{"compound": "Sn5Ge2Si3", "space_group": "R3m", "method": "PBE", "formation enthalpy [eV per atom]": 0.1}
{"compound": "copper indium aluminum telluride (Cu2InAlTe4)", "space_group": "I-4", "system": "-1.2% uniaxial strain along [110]", "method": "PBEsol", "electron effective mass m* [m_0]": 0.06}
{"compound": "tungsten oxide (WO3)", "space_group": "Pm-3m", "system": "-3% biaxial strain in the (110) plane", "method": "rSCAN", "remark": "without LO-TO splitting", "maximum zone-center phonon frequency (no LO-TO splitting) [1/cm]": 723}
{"compound": "magnesium lanthanum lutetium oxide (MgLaLuO4)", "space_group": "I4mm", "method": "MACE-MPA-0 (machine-learned potential)", "formation enthalpy [eV per atom]": -3.2}
{"compound": "intermetallic La6CoHg22", "space_group": "Fm-3m", "method": "PBE", "cell volume per atom [A^3/atom]": 27}
{"compound": "Ru2GeSi", "space_group": "P21", "system": "-3% biaxial strain in the (001) plane", "method": "PBEsol", "E(ε) − E(0) [meV per atom]": 22.99, "mean in-plane normal stress in the tension-positive convention [GPa]": -9.277}
{"compound": "ZrGeSi2O8", "space_group": "C2/m", "system": "at 6 GPa", "method": "MS2", "electron effective mass m* [m_0]": 0.99}
{"compound": "Al2B3N5", "space_group": "C2", "method": "PET-MAD-S 1.6 (machine-learned potential)", "formation enthalpy [eV per atom]": -1.2}
{"compound": "sodium lithium niobium oxide (NaLiNb2O6)", "space_group": "R3", "system": "+3.6% biaxial strain in the (0001) plane", "method": "HSE06@PBE", "calculated band gap Eg [eV]": 4.9}
{"compound": "MnSr2TeO6", "space_group": "C2/m", "method": "PBEsol", "cell volume per atom [A^3/atom]": 13}
{"compound": "Ti2Si3C5", "space_group": "P3m1", "system": "+1% uniaxial strain along [0001]", "method": "PBEsol", "remark": "doubtful", "direction-averaged hole mass mh (harmonic mean) [m_0]": 0.824}
{"compound": "Ti2CN", "space_group": "Cm", "method": "PBEsol", "formation enthalpy [eV per atom]": -1.5}
{"compound": "Ge2N2O", "space_group": "Imm2", "system": "+3% uniaxial strain along [010], other dimensions held", "method": "PBE", "electron effective mass m* [m_0]": 0.33}
{"compound": "Al2MoO6", "space_group": "P42/mnm", "method": "CHGNet 0.3.0 (machine-learned potential)", "elastic constant C44 [GPa]": 89.85, "Poisson's ratio (Hill)": 0.291, "longitudinal wave velocity of the polycrystalline aggregate [km s⁻¹]": 8.057, "polycrystalline shear wave velocity [km s⁻¹]": 4.371, "Debye temperature derived from elastic moduli [K]": 674.7}
{"compound": "Ba3SnTi2O9", "space_group": "P4/mmm", "method": "MACE-MPA-0 (machine-learned potential)", "wavenumber of the lowest-lying optical phonon at the Brillouin zone centre (negative if imaginary) [1/cm]": -259.5}
{"compound": "CdZnS2", "space_group": "P3m1", "system": "+0.5% biaxial strain in the (0001) plane", "method": "Stillinger-Weber (force field)", "E(ε) − E(0) [meV per atom]": 0.535, "mean in-plane normal stress in the tension-positive convention [GPa]": 0.765}